First-principles data

H-terminated GaN(0001) apart from the reaction site, reaction CH3* + H* → CH4(g) (recombinative desorption) at two neighbouring top atoms (B-CH3 and Ga-H), H on three top atoms in four, 1.05 nm² cell | transition-state theory on RPBE//r²SCAN+rVV10 (remark: r2SCAN+rVV10 missed its lab check on barriers) | log10 of the rate constant of crossing the barrier in s⁻¹ (from an intermediate, 700 °C) 2.1 | log10 of the rate constant of crossing the barrier in s⁻¹ (from an intermediate, 900 °C) 4.0 | log10 of the rate constant of crossing the barrier in s⁻¹ (from an intermediate, 1100 °C) 5.4
H-covered Si(110), reaction GaCH3(g) + H* → GaH(CH3)* (insertion in a surface bond) at a surface Si atom, 1.25 nm² cell | transition-state theory on HSE06-D3(BJ)//r²SCAN+rVV10 (remark: not checked against measurements) | log10 of the rate constant of crossing the barrier in s⁻¹ (from the adsorbed state, 800 °C) 9.0 | log10 of the rate constant of crossing the barrier in s⁻¹ (from the adsorbed state, 1000 °C) 9.4
amorphous SiO2 (4.1 OH/nm²), etch step (*O)3Si(OH) + HF(g) + NH3(g) → (*O)3SiF + H2O(g) + NH3(g) (HF replacing OH, with NH3 as the proton's relay), at a site where one Si atom starts bonded to O at 1.60, O at 1.63, O at 1.64, O at 1.64 Å, 1.45 nm² cell | transition-state theory on HSE06-D3(BJ)//r²SCAN+rVV10 (remark: r2SCAN+rVV10 missed its lab check on barriers; a higher saddle may lie on the way; one patch of a glass that a learned potential made; one site of one small amorphous model; the products lie above the transition state; the surface is metastable, as it has a lower form) | log10 of the rate constant of crossing the barrier in s⁻¹ (from the adsorbed state, 25 °C) -4.2 | log10 of the rate constant of crossing the barrier in s⁻¹ (from the adsorbed state, 250 °C) 3.0 | log10 of the rate constant of crossing the barrier in s⁻¹ (from the adsorbed state, 600 °C) 6.9
β-Si3N4(0001) terminated with 6.0 NH2 and 6.0 NH groups per nm², reaction N-Si(SiCl3)Cl2* + NH3 → N-Si(SiCl3)Cl(NH2)* + HCl (co-reactant's ligand exchange; following N-H* + Si2Cl6 → N-Si(SiCl3)Cl2* + HCl; the grafted Si is bonded to one NH of the surface; SiCl3 = trichlorosilyl), 1.50 nm² cell | transition-state theory on rev-vdW-DF2//r²SCAN+rVV10 (remark: r2SCAN+rVV10 missed its lab check on barriers; the products lie above the transition state; the saddle may be that of another motion) | log10 of the rate constant of crossing the barrier in s⁻¹ (from the adsorbed state, 300 °C) 8.9 | log10 of the rate constant of crossing the barrier in s⁻¹ (from the adsorbed state, 400 °C) 9.7
otherwise clean Si(001)-2×1, with one C atom just under the site, reaction SiH2Cl* → SiH2* + Cl* (decomposition of an adsorbed fragment; the group's Cl moves to a surface Si atom that is two bonds from its site, and its Si atom bonds to a surface Si atom that is two bonds from its site) at the two atoms of one dimer (Si-SiH2Cl and Si-Cl), 2.36 nm² cell | transition-state theory on rev-vdW-DF2//r²SCAN+rVV10 (remark: r2SCAN+rVV10 missed its lab check on barriers; a state with two lone dangling bonds may have a lower, spin-polarized form; other bonds change too) | log10 of the rate constant of crossing the barrier in s⁻¹ (400 °C) 6.9 | log10 of the rate constant of crossing the barrier in s⁻¹ (600 °C) 8.3 | log10 of the rate constant of crossing the barrier in s⁻¹ (800 °C) 9.2 | log10 of the rate constant of crossing the barrier in s⁻¹ (1000 °C) 9.8
bare Mo(110), reaction C5H5* + H* → CpH (ligand's removal by adsorbed hydrogen; following CpH → C5H5* + H*), 1.12 nm² cell | transition-state theory on rev-vdW-DF2//r²SCAN+rVV10 (remark: not checked against measurements; the products lie above the transition state) | log10 of the rate constant of crossing the barrier in s⁻¹ (100 °C) 0.8 | log10 of the rate constant of crossing the barrier in s⁻¹ (200 °C) 3.4 | log10 of the rate constant of crossing the barrier in s⁻¹ (300 °C) 5.1 | log10 of the rate constant of crossing the barrier in s⁻¹ (400 °C) 6.4
hydroxylated anatase TiO2(001) surface with a terminal OH density of 4.7 nm⁻², reaction O-H* + O-Ti(OiPr)3* → (O)2Ti(OiPr)2* + iPrOH (later ligand exchange; following O-H* + Ti(OiPr)4 → O-Ti(OiPr)3* + iPrOH; the grafted Ti is bonded to one O and one OH of the surface), 1.28 nm² cell | transition-state theory on ωB97M-V//r²SCAN+rVV10 (remark: r2SCAN+rVV10 missed its lab check on barriers; the products lie above the transition state) | log10 of the rate constant of crossing the barrier in s⁻¹ (100 °C) 11.2 | log10 of the rate constant of crossing the barrier in s⁻¹ (200 °C) 11.6 | log10 of the rate constant of crossing the barrier in s⁻¹ (300 °C) 11.8 | log10 of the rate constant of crossing the barrier in s⁻¹ (400 °C) 12.0
clean Si(001)-2×1 at an in-plane strain of −1.5%, reaction In (second layer) + Si (top layer) → In (top layer) + Si (second layer) (direct exchange between the top two layers; the two bonded atoms swap places directly, with no adatom or vacancy to help), 2.29 nm² cell | transition-state theory on HSE06-D3(BJ)//r²SCAN+rVV10 (remark: not checked against measurements; its electronic state is in doubt; the surface rearranged as it relaxed) | log10 of the rate constant of crossing the barrier in s⁻¹ (400 °C) 6.3 | log10 of the rate constant of crossing the barrier in s⁻¹ (600 °C) 7.9 | log10 of the rate constant of crossing the barrier in s⁻¹ (800 °C) 8.9 | log10 of the rate constant of crossing the barrier in s⁻¹ (1000 °C) 9.6
clean cobalt (0001) surface, reaction MoCl3* → MoCl2* + Cl* (further dissociation; following MoCl5 → MoCl4* + Cl* and then MoCl4* → MoCl3* + Cl*; the grafted Mo is bonded to five Co of the surface), 0.84 nm² cell | transition-state theory on r²SCAN+rVV10 (remark: not checked against measurements; the reference surface isn't in its lowest form) | log10 of the rate constant of crossing the barrier in s⁻¹ (from the start of the path, 100 °C) 10.8 | log10 of the rate constant of crossing the barrier in s⁻¹ (from the start of the path, 200 °C) 11.2 | log10 of the rate constant of crossing the barrier in s⁻¹ (from the start of the path, 300 °C) 11.5 | log10 of the rate constant of crossing the barrier in s⁻¹ (from the start of the path, 400 °C) 11.6
Cl-terminated Si(001)-2×1 (except at the reaction site), reaction CH3* + H* → CH4(g) (recombinative desorption) at the two atoms of one dimer (Si-CH3 and Ge-H), 2.36 nm² cell | transition-state theory on HSE06-D3(BJ)//r²SCAN+rVV10 (remark: r2SCAN+rVV10 missed its lab check on barriers; a higher saddle may lie on the way; other bonds change too; the surface rearranged as it relaxed) | log10 of the rate constant of crossing the barrier in s⁻¹ (400 °C) -4.4 | log10 of the rate constant of crossing the barrier in s⁻¹ (600 °C) -0.3 | log10 of the rate constant of crossing the barrier in s⁻¹ (800 °C) 2.3 | log10 of the rate constant of crossing the barrier in s⁻¹ (1000 °C) 4.1
clean ruthenium (0001) surface, reaction MoCl4* → MoCl3* + Cl* (further dissociation; following MoCl5 → MoCl4* + Cl*; the grafted Mo is bonded to one Ru of the surface), 1.01 nm² cell | transition-state theory on r²SCAN+rVV10 (remark: not checked against measurements) | log10 of the rate constant of crossing the barrier in s⁻¹ (100 °C) 9.7 | log10 of the rate constant of crossing the barrier in s⁻¹ (200 °C) 10.4 | log10 of the rate constant of crossing the barrier in s⁻¹ (300 °C) 10.8 | log10 of the rate constant of crossing the barrier in s⁻¹ (400 °C) 11.1
Ge(100) 2×1 with both atoms of every dimer bearing one Cl, etch step (*Ge)2GeCl2 + Cl(g) → (*Ge)GeCl3 + *Ge• (Cl• breaking the Ge-Ge back bond; once the site has reacted with 1 Cl2), 1.28 nm² cell | transition-state theory on rev-vdW-DF2//r²SCAN+rVV10 (remark: r2SCAN+rVV10 missed its lab check on barriers; includes the strain of a crowded layer; semilocal DFT tends to lower or remove radicals' barriers; the path was followed in a higher electronic state) | log10 of the rate constant of crossing the barrier in s⁻¹ (from the adsorbed state, 25 °C) 10.2 | log10 of the rate constant of crossing the barrier in s⁻¹ (from the adsorbed state, 250 °C) 10.8 | log10 of the rate constant of crossing the barrier in s⁻¹ (from the adsorbed state, 600 °C) 11.1